{"compound": "(0001)-oriented Sr5P3H surface", "space_group": "P63/mcm, No. 193", "method": "r2SCAN+rVV10", "surface formation energy [J/m^2]": 0.7}
{"compound": "(0001)-oriented PtSnS4 surface", "space_group": "R-3m, No. 166", "method": "r2SCAN+rVV10", "surface formation energy [J/m^2]": 0.2}
{"compound": "(100)-oriented ordered W0.5Mo0.5Tc surface", "space_group": "Fm-3m, No. 225", "method": "DFT (r2SCAN)", "surface formation energy [J/m^2]": 3.0}
{"compound": "Hf2InP", "space_group": "P63/mmc", "system": "(20-21) surface", "method": "DFT (r2SCAN)", "surface formation energy [J/m^2]": 1.4}
{"compound": "(2-1-11)-oriented Hf3O surface", "space_group": "P-31m, No. 162", "method": "DFT (PBEsol)", "surface formation energy [J/m^2]": 1.9}
{"compound": "(100)-oriented spinel zinc indate surface", "method": "DFT (r2SCAN)", "surface formation energy [J/m^2]": 1.1}
{"compound": "BeGeP2", "space_group": "Pna21", "system": "(210) surface", "method": "DFT (r2SCAN)", "remark": "may be polar", "surface formation energy [J/m^2]": 1.1}
{"compound": "(321)-oriented nitrogen(III) fluoride surface", "space_group": "I-43m, No. 217", "method": "r2SCAN+rVV10", "surface formation energy [J/m^2]": 0.1}
{"compound": "(001)-oriented BeAlRhSe4 surface", "space_group": "Imma, No. 74", "method": "DFT (r2SCAN)", "surface formation energy [J/m^2]": 0.6}
{"compound": "(110)-oriented ZnBeSi2N4 surface", "space_group": "I-4, No. 82", "method": "DFT (r2SCAN)", "surface formation energy [J/m^2]": 2.4}
{"compound": "(102)-oriented ordered Mg0.5Zn0.5Cl2 surface", "space_group": "P2/m, No. 10", "method": "DFT (r2SCAN)", "surface formation energy [J/m^2]": 0.1}
{"compound": "(001)-oriented Al2PON3 surface", "space_group": "P21/m, No. 11", "method": "DFT (r2SCAN)", "surface formation energy [J/m^2]": 1.4}